Computed values

At the optB88-vdW level, FeCo₂(0001) (#164) (t_film = 18.5 Å) shows a total magnetic moment per atom of 1.95 μ_B/atom. According to SevenNet-l3i5 (machine-learned potential), TaNb₃P₄ (#8) has a volume per atom of 16.1 Å³ per atom. According to PBEsol, the (100) surface of FeB-type HfSi (Pnma) (10.2 Å film) has a specific surface energy of 2.69 J m⁻². According to HSE06@PBE, a (010)-oriented slab of HfZrO₄ (slab thickness of about 10 Å, indexed in the ordered cell, O atoms nearest the surface replaced with S) has an E_vac − E_VBM of 7.66 eV. According to PBE, In substituting for Ta (site 1 of 2) in TaSiC2 (P3m1) (under +1.5% of biaxial strain in the (0001) plane (on the ordered crystal's own axes), 1 in 8) (remark: doubtful: the average over energy may be far from the value at the Fermi level itself, and can even change the other way) has a density of states within about 0.4 eV of the Fermi energy of 0.220 states/eV per atom. According to r2SCAN, a 2D sheet of Bi₂Sb₄Se₉ has a calculated VBM–CBM gap of 0.78 eV. At the PET-MAD-S 1.6 (machine-learned potential) level, HfZrW₂O₈ (#21) shows a largest normal-mode wavenumber at the simulation cell's Brillouin-zone center of 751.7 1/cm and an energy of mixing ΔE_mix (reference states: HfWO₄ and ZrWO₄, both in space group I-4m2) of -2.717 meV per atom. At the PBE level, a neutral Si self-interstitial (Siᵢ) in alpha-ThSi2-type LaSi₂ (#141) (30-site supercell) shows a density of states within about 0.4 eV of the Fermi energy of 0.429 states/eV per atom. At the PBE level, CuNi3 (Pm-3m) (remark: doubtful) shows a total magnetic moment per atom of 0.37 μ_B/atom. At the r2SCAN+D3(BJ)-ATM level, scheelite ThGeO₄(001) (t_film = 8.6 Å) shows an E_vac − E_VBM of 7.04 eV. According to WC, ScInN2 (I41/amd) has an electron effective mass of 0.21 m0. According to r2SCAN+rVV10+SOC, W₂Nb₂Se₃STe₄ (#156) (remark: doubtful: the average over energy may be far from the value at the Fermi level itself, and can even change the other way) has a density of states within about 0.4 eV of the Fermi energy of 0.428 states/eV per atom. At the GFN1-xTB (tight binding) level, GeSi₃ (#8) shows a modulus of rigidity (Hill average) of 43.32 GPa, a modulus of elasticity (Hill average) of 110.4 GPa, a VRH Poisson's ratio of 0.274, a longitudinal sound velocity vl (polycrystalline) of 6.940 km s⁻¹, a transverse sound velocity vt of the polycrystalline aggregate of 3.871 km s⁻¹ and a Debye temperature (elastic) of 454.4 K. At the PBE+D3(BJ) level, a neutral N vacancy defect (Vac_N) (site 2 of 8) in GeSi₂N₄ (#6) (28-atom host supercell, chemical potentials taken from the elemental phases) (remark: doubtful: it includes the strain energy of another functional's geometry) shows an E_form of 5.13 eV. At the SevenNet-0 (machine-learned potential) level, VCrMo₂N₄(11-20) (#164) (t_film = 5.6 Å) shows a specific surface energy of 1.53 J m⁻². At the PBEsol level, MgZn₃O₄ (#156) shows a unit cell dimension a of 3.251 Å and a c-axis lattice parameter of 20.73 Å. According to PBE, LiBC(11-20) (#194) (t_film = 6.9 Å) has an E_vac − E_VBM of 4.47 eV. At the r2SCAN level, zincblende CdTe(110) (t_film = 6.9 Å) (remark: doubtful: it includes the strain energy of another functional's geometry) shows a specific surface energy of 0.29 J m⁻². At the HSE06@PBE level, a (100) film of GaAl2As3 (about 10 Å thick ({110} on the underlying cubic axes), with P for the outermost As) shows a calculated VBM–CBM gap of 1.56 eV. At the HSE06 level, the (010) surface of In3PAs2 (Imm2) (19.2 Å film) shows an electron affinity of 4.02 eV. According to PBE, Zn substituting for Al in AlHfN2F (P-6m2) (25% Zn) has a unit cell dimension a of 3.365 Å, a c-axis lattice parameter of 6.128 Å, a ⟨dNN⟩ (dopant site, 5-fold coordination) of 2.107 Å and a volume change per atom of 1.944 %. According to LDA, Si₂CGe(11-20) (#156) (t_film = 8.7 Å) has a calculated VBM–CBM gap of 0.00 eV. At the PBEsol level, CsAsF₆(11-20) (#148) (t_film = 3.7 Å) shows an electron affinity of 3.87 eV. At the MACE-MPA-0+D3(BJ) (machine-learned potential) level, CdGeI4 (Pm) shows a volume per atom of 35.4 Å³ per atom. At the HSE06@PBE level, a 2D sheet of MoSSe (#164) (2 layers thick) shows an electron affinity of 3.33 eV. At the revPBE level, Mn substituting for Li in CsLi2Cl3 (Cmcm) (1 in 8) (remark: doubtful: it includes the strain energy of another functional's geometry) shows a ΔE_sub of 3.83 eV. At the r2SCAN level, Li₂AlBS₄ (#82) (remark: doubtful: it includes the strain energy of another functional's geometry) shows an energy of mixing ΔE_mix (reference states: LiBS₂ and LiAlS₂, both in space group I-42d) of 25.91 meV per atom. At the PBE level, zincblende AlN(110) (t_film = 9.3 Å) shows a calculated VBM–CBM gap of 2.57 eV. Experimentally, bulk AlN (zinc blende, F-43m) has a band gap of 5.34 eV (indirect). According to PBEsol, GeSc₂Te₄(100) (#119) (t_film = 8.9 Å) (remark: doubtful: it includes the strain energy of another functional's geometry) has a specific surface energy of 0.35 J m⁻². At the PBE level, a neutral N vacancy defect (Vac_N) (site 2 of 3) in AlB₄N₃P₂ (#8) (30-site supercell) shows a density of states within about 0.4 eV of the Fermi energy of 0.132 states/eV per atom. At the PBEsol level, the (001) surface of TiO2(B) (C2/m) (6.3 Å film) shows an average nearest-neighbor distance of 1.853 Å, a film thickness (nucleus to nucleus) of 4.604 Å and a minimum distance between any two atoms of 1.790 Å. At the LDA level, YLuSc2O6 (R3) shows an electron effective mass of 1.45 m0.